Computed values

Cu on Ga's site near the interface of amorphous Al2O3 on amorphous InGa3Zn2O8, 0.4 Å into the amorphous InGa3Zn2O8 from interface 1, at a site bonded to 4 O, Fermi level at the VBM of amorphous InGa3Zn2O8, against fcc Cu and α-Ga by r2SCAN (remark: one site in one model; includes a wider rearrangement of the stack; not converged with the cell's size; its depth differs with its charge; not checked against measurements) → formation energy (charge +3) 3.98 eV, formation energy (charge +2) 4.24 eV
NH2 adsorbed on (111)-oriented iridium after prior adsorption of 1.9 C₅H₅ groups per nm², 1.61 nm² surface supercell by optB88-vdW//rev-vdW-DF2 (remark: the same calculation in rev-vdW-DF2 missed its lab check on clean surfaces; the layer rearranges into a lower form than its reference) → formation energy (against NH3(g) and H2(g)) -0.19 eV
interstitial zinc near the interface between amorphous SiO2 and amorphous InGaZnO4 in model 2, 0.7 Å into the amorphous SiO2 from interface 1, bonded to 4 O at charge +2, bonded to 4 O at charge 0, Fermi level at the VBM of amorphous InGaZnO4, against hcp Zn by HSE06 (remark: one site in one model; includes a wider rearrangement of the stack; a hybrid's energy for a metal is a doubtful reference; not checked against measurements) → formation energy (charge 0) -0.14 eV
interstitial H in amorphous In-Ga-Sn-Zn oxide (In:Ga:Sn:Zn = 2:1:1:2), mean over sites, Fermi level at the conduction band minimum, against ½H2 by HISS (remark: a learned potential made the glass; not checked against measurements; some of its traps are shallow in r2SCAN, and may ionise in a larger cell) → formation energy (charge -1) 0.49 eV
Fe on In's site near the interface of amorphous HfO2 on amorphous In3GaZn2O8, 0.7 Å into the amorphous In3GaZn2O8 from interface 2, at a site bonded to 6 O, Fermi level at the VBM of amorphous In3GaZn2O8, against bcc Fe and tetragonal In by r2SCAN (remark: one site in one model; not checked against measurements) → formation energy (charge 0) 0.99 eV, formation energy (charge -1) 3.13 eV
SiClN(C(CH3)(NCH(CH3)2))(CH(CH3)2) adsorbed on Ni/Si-terminated NiSi(010) (axes b < a < c) by rev-vdW-DF2 (remark: this method missed its lab check) → formation energy (against CH4(g), NH3(g), SiH4(g), HCl(g) and H2(g)) 3.37 eV
interstitial oxygen near the interfaces of SiO2 with the two polar faces of GaN, 5.1 Å into the GaN from interface 2, the N face, (000-1), of GaN against SiO2, bonded to 4 Ga at charge +2, bonded to 3 Ga at charge -2, Fermi level at the VBM of GaN, against O2 molecules by r2SCAN (remark: one site in one model; includes a wider rearrangement of the stack; the defect moves or rebonds away from this site; not checked against measurements) → formation energy (charge +2) -0.54 eV, formation energy (charge +1) 0.52 eV
COOH adsorbed on Mo(110) precovered with 3.6 PF3 per nm², 1.12 nm² cell by rev-vdW-DF2 (remark: this method missed its lab check on clean surfaces) → formation energy (against H2O(g), CH4(g) and H2(g)) 0.38 eV, change in adsorption energy from the clean surface (positive if weaker) -0.18 eV